Task: estimate the DFT (PBE) result for an atomically thin sheet of As$_2$Se$_3$ (constrained to the Sb$_2$Se$_3$ lattice).
Answer: VBM depth below vacuum 5.5 eV

Task: estimate the r2SCAN meta-GGA result for an atomically thin sheet of WMoS$_4$ (uniaxial strain ε$_{yy}$ = +2%, y in-plane and ⊥ shortest lattice vector).
Answer: VBM depth below vacuum 5.9 eV

Task: estimate the HSE06@PBE result for an atomically thin sheet of Ge$_2$SSe.
Answer: VBM depth below vacuum 4.5 eV

Task: estimate the MS2 result for an atomically thin sheet of InGaS$_2$ (uniaxial strain ε$_{yy}$ = -1.5%, y in-plane and ⊥ shortest lattice vector) (remark: doubtful).
Answer: VBM depth below vacuum 6.4 eV

Q: What does PBE+D3(BJ) give for a sheet of Sb2Te3?
A: The VBM depth below vacuum is 4.9 eV.

Q: What does DFT (PBE) give for a sheet of HfSe2?
A: The VBM depth below vacuum is 5.6 eV.

Q: What does DFT (PBE) give for a sheet of Mo3WS4Se4 (remark: doubtful)?
A: The VBM depth below vacuum is 5.2 eV.

Task: estimate the HSE06@PBE result for an atomically thin sheet of InGaSeTe (remark: doubtful).
Answer: VBM depth below vacuum 5.8 eV

Task: estimate the HSE06 hybrid DFT result for an atomically thin sheet of CrPS$_4$.
Answer: VBM depth below vacuum 6.6 eV

Q: What does DFT-LDA give for an atomically thin sheet of InGaTe$_2$ (remark: doubtful)?
A: The VBM depth below vacuum is 5.5 eV.

Q: What does DFT (PBEsol) give for an atomically thin sheet of TlGaTe$_2$ (uniaxial strain ε$_{yy}$ = +1.5%, y in-plane and ⊥ shortest lattice vector) (remark: doubtful)?
A: The VBM depth below vacuum is 4.8 eV.

Q: What does PBE0@PBE give for an atomically thin sheet of AuHO$_2$ (remark: doubtful)?
A: The VBM depth below vacuum is 8.0 eV.

Task: estimate the PBE+D3(BJ) result for a sheet of InSbSeTe2 (remark: doubtful).
Answer: VBM depth below vacuum 4.9 eV

Task: estimate the HSE06 hybrid DFT result for an atomically thin sheet of Sb$_2$SeTe$_2$ (in-plane strain: +1.2%, biaxial).
Answer: VBM depth below vacuum 5.4 eV

Task: estimate the HSE06 hybrid DFT result for an atomically thin sheet of SnGeSe$_2$ (uniaxial strain ε$_{yy}$ = +3.2%, y in-plane and ⊥ shortest lattice vector) (remark: doubtful: the k-points may have missed a band edge, or a crossing of bands).
Answer: VBM depth below vacuum 4.4 eV

Task: estimate the DFT (PBEsol) result for an atomically thin sheet of Tl$_2$O (in-plane strain: -3%, biaxial).
Answer: VBM depth below vacuum 4.9 eV

Task: estimate the DFT-LDA result for an atomically thin sheet of GeSb$_2$Te$_4$ (remark: doubtful).
Answer: VBM depth below vacuum 4.8 eV

Q: What does DFT (PBE) give for an atomically thin sheet of NbReS$_4$?
A: The VBM depth below vacuum is 5.7 eV.

Q: What does RPBE give for a sheet of ScSbSeTe2 (+1% uniaxial strain along a shortest lattice vector) (remark: doubtful: the k-points may have missed a band edge, or a crossing of bands)?
A: The VBM depth below vacuum is 5.7 eV.

Q: What does DFT (PBEsol) give for an atomically thin sheet of Sb$_2$Se$_3$?
A: The VBM depth below vacuum is 5.2 eV.

Task: estimate the PBE0@PBE result for an atomically thin sheet of MoSSe (in-plane strain: -1%, biaxial) (remark: doubtful).
Answer: VBM depth below vacuum 5.7 eV

Task: estimate the HSE06@PBE result for an atomically thin sheet of GaTe (constrained to the GaSe lattice).
Answer: VBM depth below vacuum 4.6 eV

Q: What does r2SCAN+rVV10 give for an atomically thin sheet of Mg$_2$SnBr$_6$ (in-plane strain: +0.8%, biaxial)?
A: The VBM depth below vacuum is 6.5 eV.

Q: What does DFT-LDA give for a sheet of BiGaSeTe2 (on the lattice of BiSbSeTe2)?
A: The VBM depth below vacuum is 5.5 eV.